Calculated properties

crystal & case & method & remark & length of the shortest silicon–iodine bond [Å] & d$_{max}$(Si–I) [Å] & Si–Ge bond length to the surface [Å] & height h above the top non-H atom of the adsorbate-free slab [Å] \\
\hline
bare Ge(100) slab with p(2×2) dimer buckling & Si atom (in I2Si; bonded to 2 I, and to Ge of the surface) of reacted SiI4 (split into I2Si (on Ge) and 2 × I (on Ge)), at a coverage of 0.78/nm² & r2SCAN+rVV10 & other products may be lower & 2.71 & 2.74 & 2.48 & 2.0 \\